formula & space group & case & theory & result \\
\hline
GaAlP2 & P-4m2 & - & DFT-PBEsol & static dielectric constant 12 \\
ordered Ta$_{0.5}$Nb$_{0.5}$N & C2/m & biaxial ε$_∥$ = +1.5%, (001) plane & MACE-MPA-0 (machine-learned potential) & volume 11 Å³ per atom \\
Ga$_3$In$_2$AlN$_6$ & Cm & uniaxially strained by +1.5% along [100] & GLLB-SC & hole mass (harmonic mean over directions) 0.442 m_e \\
Li$_2$Ba$_2$CS & P$\bar{6}$m2 & - & PET-MAD-S 1.6 (machine-learned potential) & shear modulus (Hill average) 22.17 GPa; Young's modulus (Hill average) 56.07 GPa; elastic constant C11 70.51 GPa; elastic constant C12 28.85 GPa; elastic constant C13 24.67 GPa; elastic constant C33 61.16 GPa \\